Calculated properties

r2SCAN meta-GGA run on tetragonal In₂CdO₄ (space group I4₁/amd), Mo_Cd center, 1-in-4 replacement finished: substitution energy E_sub = 2.26 eV
HSE06 hybrid DFT run on tetragonal Ti₂Ge (space group I4/mmm), Pb_Ge center, 1-in-10 replacement finished: density of states within about 0.4 eV of the Fermi energy = 0.728 states/eV per atom
PBEsol+DMFT run on tetragonal FeMg₂O₄ (space group I4₁/amd), V_Fe⁰ center, 28 atoms/cell finished: largest persistent d-electron local moment in the paramagnet = 4.495 μB, largest instantaneous d-shell moment m_inst = 4.536 μB
r2SCAN+D3(BJ) run on laitakarite (Bi4Se3) (space group R-3m), Be substituting for Bi (3-fold site), 1 in 16 finished: unit cell dimension a = 4.216 Å, unit cell dimension c = 41.30 Å, mean dopant–neighbour distance over the 3 closest atoms = 2.491 Å, volume change per atom = -1.082 %